A K_Ga center in hexagonal gallium nitride (charge +1, spin 3/2, about Cs symmetry, nucleus: Ga with 4 N at 1.93 to 1.95 Å, 1.95 Å from the atom with the most spin) was studied in r²SCAN on HSE06 geometries (remark: a state with opposed spins is lower; the ground state is unsure), where its quadrupole coupling eQVzz/h of ⁶⁹Ga equals 18.8 MHz and its net spin on the atom (in its Voronoi cell) equals -0.009 electrons. Within HSE06, an Os_Ga center in β-gallium(III) oxide (charge +1, spin 1, on the Ga site with 6 O at a mean 2.00 Å, about Cs symmetry, nucleus: Ga with 4 O at 1.82 to 1.90 Å, 3.36 Å from the atom with the most spin) is found to have a quadrupole coupling eQVzz/h of ⁶⁹Ga of 21.9 MHz, a field-gradient asymmetry η of 0.08, a net spin on the atom (in its Voronoi cell) of 0.006 electrons, a net s spin on the atom (in its PAW sphere) of 0.002 electrons, a net p spin on the atom (in its PAW sphere) of 0.004 electrons and a net d spin on the atom (in its PAW sphere) of 0.001 electrons.